[r2SCAN] BaSrAu10 (Pmmm): resistivity times mean free path along worst axis = 20.4 ×10⁻¹⁶ Ω m²
[r2SCAN] Eu3Pt7B2 (R-3m): resistivity times mean free path along worst axis = 45.4 ×10⁻¹⁶ Ω m², spin polarisation of current = -56 %
[r2SCAN] ScVAl (Imma): resistivity times mean free path along worst axis = 31.8 ×10⁻¹⁶ Ω m²
[r2SCAN] Sc12NbC7 (R-3): resistivity times mean free path along worst axis = 40.3 ×10⁻¹⁶ Ω m²
[r2SCAN] Mg8NiPt2 (Immm): resistivity times mean free path along worst axis = 25.1 ×10⁻¹⁶ Ω m²
[r2SCAN] MnPdPtGa (I-4m2): resistivity times mean free path along worst axis = 39.8 ×10⁻¹⁶ Ω m²
[r2SCAN] Li2ScSbO (P4/mmm): resistivity times mean free path along worst axis = 446 ×10⁻¹⁶ Ω m²
[r2SCAN] VCrSi4 (P2): resistivity times mean free path along worst axis = 56.4 ×10⁻¹⁶ Ω m², spin polarisation of current = -76 %
[r2SCAN] Rh3Pt4Zn2 (C2/m): resistivity times mean free path along worst axis = 20.6 ×10⁻¹⁶ Ω m², spin polarisation of current = 3 %
[r2SCAN] Sc2Zn3In3 (Pm): resistivity times mean free path along worst axis = 17.7 ×10⁻¹⁶ Ω m²
[r2SCAN] ZnCrSnS4 (Imma): resistivity times mean free path along worst axis = 34.3 ×10⁻¹⁶ Ω m², spin polarisation of current = 11 %
[r2SCAN] YIr2 (P63/mmc): resistivity times mean free path along worst axis = 72.5 ×10⁻¹⁶ Ω m²